First-principles data

According to DFT-r2SCAN, an O atom (bonded to 1 In and 3 Zn; 3.41 Å from the defect) at an O vacancy (charge 0; the missing O was bonded to 1 In, 1 Ga and 2 Zn; nearest metals In at 1.5 Å, Zn at 2.2 Å, Zn at 2.3 Å, Ga at 2.7 Å and Zn at 3.5 Å) in non-crystalline In–Ga–Zn oxide with [In]:[Ga]:[Zn] = 1:1:2 (remark: such values missed their lab check; a learned potential made the glass) has a ¹⁷O C_Q of -3.67 MHz and an electric field gradient asymmetry parameter of 0.73.
According to PBE0-D3(BJ)/SMD//B3LYP-D4, the aqueous cleavage of the Si-Si bond of SiH(OH)-SiH2 in the ring SiH(OH)(SiH2)4 (a cluster model of amorphous silicon) by OH⁻ (3 further explicit waters, etchant at 1 mol/L, direct path with no adduct) (remark: this method missed its lab check; the change with temperature is unreliable; a lower path may exist) has a common logarithm of the transition-state theory (TST) rate per bond per second in 1 molar etchant at 80 °C of 1.2.
According to scalar-relativistic MP2, the isolated neutral Mg–Zn diatomic system (lowest electronic state found, head-on collision, by centre-of-mass energy) (remark: not checked against measurements) has an apsis of the collision at 1000 eV of 0.4461 Å and an apsis of the collision at 3000 eV of 0.2946 Å.
At the B2GP-PLYP-D3(BJ)//ωB97X-D3(BJ) level, the gas-phase dissociative ionization e⁻ + Ir(Me-amd)(C2H4)2 → Ir(C2H4)2 + Me-amd⁺ (rearranged) + 2 e⁻ (Me-amd: N,N'-dimethylacetamidinato) (remark: not checked against measurements) shows a thermochemical threshold at 0 K of 11.89 eV.
At the DFT-PBEsol level, the band of the bend of CH bonded to two C (mixed with the skeletal bend at C bonded to two C and N; the 8th highest in wavenumber of 8 such; one mode per cell) at the reacting site after the step aniline → NHPh* + H* (aniline dissociates at a bond to H) on clean Cu(111) (0.9 nm² cell) (remark: such values missed their lab check in r2SCAN+rVV10; the product may have lower forms) shows a harmonic vibrational wavenumber ν̃ of 719 1/cm.
At the LAK on r2SCAN geometries level, a Ga atom (neighbours O at 1.78, 1.89, 1.89 and 1.90 Å; nearest metal Zn at 2.79 Å; 4.5 Å from the defect) at an O vacancy holding one H (charge 0; as H on metal; the missing O was bonded to 5 Zn; nearest metals Zn at 2.0 Å, Zn at 2.2 Å, Zn at 2.2 Å, Zn at 2.4 Å and Zn at 2.4 Å) in amorphous GaZnO_x (Ga/Zn = 1/5) (remark: not checked against measurements; a learned potential made the glass; it may ionize in a larger cell; the isotropic part lacks core polarization; this form is never the stable one in HSE06) shows a ⁶⁹Ga isotropic HFC constant of 146 MHz, a ⁶⁹Ga principal HFCC (smallest in magnitude) of 142 MHz, a principal ⁶⁹Ga hyperfine coupling constant of intermediate magnitude of 142 MHz and a largest-magnitude principal value of the ⁶⁹Ga hyperfine tensor of 155 MHz.
At the B2GP-PLYP-D3(BJ)//ωB97X-D3(BJ) level, the gas-phase dissociative electron attachment e⁻ + iPr-fmd → (CH3)2CHNCNCH(CH3)2 + H⁻ (parent molecule: the neutral radical of the N,N'-diisopropylformamidinato ligand) (remark: not checked against measurements) shows a thermochemical threshold at 0 K of 0.71 eV.
According to r2SCAN+rVV10, the reaction Ga* + 3 F* + 3 Al(CH3)3(g) → Ga vacancy + Ga(CH3)3(g) + 3 AlF(CH3)2(g) at a top Ga atom (originally bonded to 5 F) on amorphous GaF3 (1.39 nm² cell) (remark: this method missed its lab check on which materials etch; one site of one small amorphous model) has an overall reaction energy, normalized per atom removed of -0.37 eV.
According to r2SCAN+rVV10, the band of the Si-O stretch of OH bonded to Si (mixed with the bend of OH bonded to Si; motion of the slab's own bonds; one mode per cell) at the reacting site after the step O-H* + SiCl4 → O-SiCl3* + HCl on amorphous SiO2 with 4.1 OH/nm² (1.5 nm² cell) (remark: not checked against measurements; one small patch, and a learned potential made the glass; the product may have lower forms) has an IR intensity per cell from the dynamic dipole normal to the surface of 65 km/mol.
According to HSE06-D3(BJ)//r2SCAN+rVV10, the ligand transfer F* + AlCl(CH3)2 → CH3* + AlFCl(CH3), which hands CH3 to a top In atom (originally bonded to 3 O and 3 F) on surface-fluorinated bixbyite In2O3(111) (F coverage: 3.4 atoms/nm²) (1.78 nm² cell) (remark: not checked against measurements) has a binding energy of the reactant on the surface before reaction (negative if bound) of -2.46 eV, an E_rxn, isolated reactants to isolated products of -0.03 eV, a ΔE_rxn (separated reactants → adsorbed products, before desorption) of -3.14 eV and a desorption energy of the volatile product of 3.11 eV.
At the DFT-HSE06 level, substitutional platinum (PtSi) in c-elemental silicon (charge -1, spin 1/2, about C1 symmetry, nucleus: Si with 1 Pt at 2.31 Å and 3 Si at 2.31 to 2.41 Å, 2.31 Å from the atom with the most spin) (remark: not the lowest state that a search found; the ground state is unsure; rough, as it's sensitive to the k-mesh; the isotropic part lacks core polarization) shows a Fermi-contact hyperfine coupling a for silicon-29 of 32.7 MHz and a ²⁹Si anisotropic hyperfine parameter b (with A∥ = a + 2b) of 2.20 MHz.
At the r2SCAN-D4//ωB97X-D3(BJ) level, the gas-phase dissociative ionization e⁻ + TaMeCl → TaMe + Cl⁺ + 2 e⁻ (remark: not checked against measurements; a ground state's spin is unsure) shows a thermochemical threshold at 0 K of 18.17 eV.